Computed values

Task: estimate the r2SCAN result for Hf4Bi2SbP (P-3m1).
Answer: unscreened plasma energy of free electrons 2.40 eV, least unscreened plasma energy over polarisations 2.12 eV, lowest plasmon 17.89 eV, sunlight absorbed by an opaque piece 47 %, daylight through a 10 nm film 27 % and width of hyperbolic range 0.00 eV

Task: estimate the r2SCAN shifted to the HSE06 gap result for Sm2H4S (R-3m).
Answer: refractive index at long wavelengths 2.59, electronic permittivity 6.71, refractive index at 589 nm 3.02, birefringence at long wavelengths 0.203, birefringence at 589 nm 0.579 and onset of direct absorption at 1 per μm 2.09 eV

Q: What does r2SCAN give for ErCuAs2 (P4/nmm, no. 129)?
A: The interband ε2 (3 eV) is 13 and the interband ε2 (5 eV) is 7.9.

Task: estimate the r2SCAN+U result for ordered Na0.5Li0.5MnF3 (R3, no. 146).
Answer: distance to the next valence band of its spin 0.00 eV and distance to the valence top of the other spin 0.13 eV